Computed values

[PET-OMat-S (machine-learned potential)] AlCu (P-6m2), substitutional Co on the Cu site, substitution level 1/18: energy of substitution = -0.6 eV
[PBEsol] ordered W0.5Mo0.5N (P3m1), substitutional Nb on the W site (site 2 of 2), substitution level 1/8: energy of substitution = -1.7 eV
[LDA] orthorhombic silicon(IV) sulfide, substitutional Al on the Si site, substitution level 1/16 (remark: doubtful: it includes the strain energy of another functional's geometry): energy of substitution = 0.2 eV
[PBEsol] Hf4TiC2N3 (Cm), substitutional Zr on the Hf site (site 2 of 4), substitution level 1/12: energy of substitution = 0.2 eV
[PBEsol] indium monobromide (InBr) (Cmcm), substitutional Zn on the In site, substitution level 1/12 (remark: doubtful): energy of substitution = 1.1 eV
[r2SCAN] MgZn4Te5 (Cm), Br substituting for Te (site 5 of 5), 1 in 15 (remark: doubtful): energy of substitution = 1.1 eV
[MACE-MPA-0 (machine-learned potential)] Mn2Co21B6 (Fm-3m), substitutional Pd on the Co site (12-fold site), substitution level 1/21: energy of substitution = 0.5 eV
[SevenNet-0 (machine-learned potential)] ordered MgSn0.5Si0.5N2 (I-4), substitutional Ge on the Sn site, substitution level 1/4: energy of substitution = -0.8 eV
[r2SCAN+rVV10] TiSnSe4 (P3m1), substitutional Ga on the Sn site, substitution level 1/4 (remark: doubtful: it includes the strain energy of another functional's geometry): energy of substitution = 0.3 eV
[MACE-MPA-0 (machine-learned potential)] Ir3Pt (Cmmm), substitutional Ag on the Pt site, substitution level 1/8: energy of substitution = 1.2 eV
[PET-OMat-S (machine-learned potential)] HfTa3C4 (R-3m), substitutional P on the C site (next to 2 Hf and 4 Ta), biaxial ε_∥ = +3% on (111), doping level 1/16: energy of substitution = 1.2 eV
[r2SCAN] ordered Sn0.5Si0.5C (R3m), substitutional In on the Si site, substitution level 1/7 (remark: doubtful: it includes the strain energy of another functional's geometry): energy of substitution = 2.3 eV
[SevenNet-l3i5 (machine-learned potential)] dibasic sodium phosphate (Na2HPO4) (P2_1), substitutional Cl on the O site (site 4 of 4), substitution level 1/16: energy of substitution = 3.0 eV
[MACE-MPA-0 (machine-learned potential)] corundum-type gallium sesquioxide, substitutional Gd on the Ga site, substitution level 1/16: energy of substitution = -2.8 eV
[MACE-MPA-0 (machine-learned potential)] TiPbS2Se2 (P3m1), substitutional Sb on the Pb site, substitution level 1/4 (remark: doubtful: it includes the strain energy of another functional's geometry): energy of substitution = -0.6 eV
[PBEsol] ordered Ga0.2Al0.8As (R3m), substitutional S on the As site (site 2 of 5), substitution level 1/15: energy of substitution = 0.1 eV
[vdW-DF-C09] WVS4 (P-6m2), substitutional Sb on the W site, substitution level 1/4 (remark: doubtful: it includes the strain energy of another functional's geometry): energy of substitution = 5.7 eV
[r2SCAN+D3(BJ)] SiC (R-3m), P substituting for Si, 1 in 14 (remark: doubtful: it includes the strain energy of another functional's geometry): energy of substitution = 0.9 eV
[PET-MAD-S 1.6 (machine-learned potential)] W2MoGe2Si4 (Fmm2), substitutional vanadium on the W site (next to 2 Ge and 8 Si), substitution level 1/6: energy of substitution = -0.3 eV
[WC] K2PtCl6-type rubidium hexachlorotitanate(IV), substitutional Sb on the Ti site, substitution level 1/4 (remark: doubtful: it includes the strain energy of another functional's geometry): energy of substitution = 4.4 eV
[BLYP] ditantalum pentoxide (Ta2O5) (Pbam), substitutional Zr on the Ta site, substitution level 1/8 (remark: doubtful: it includes the strain energy of another functional's geometry): energy of substitution = 0.9 eV
[r2SCAN] ordered Mg0.5Zn0.5O (P-4m2), substitutional Sb on the Mg site, substitution level 1/8 (remark: doubtful: it includes the strain energy of another functional's geometry): energy of substitution = 6.5 eV
[SevenNet-0 (machine-learned potential)] Hf4WC5 (R-3m), substitutional Ta on the Hf site (site 1 of 2), substitution level 1/12: energy of substitution = 0.6 eV
[rev-vdW-DF2] yttrium dialuminide (YAl2) (Fd-3m), substitutional Zr on the Y site, substitution level 1/8 (remark: doubtful: it includes the strain energy of another functional's geometry): energy of substitution = 0.3 eV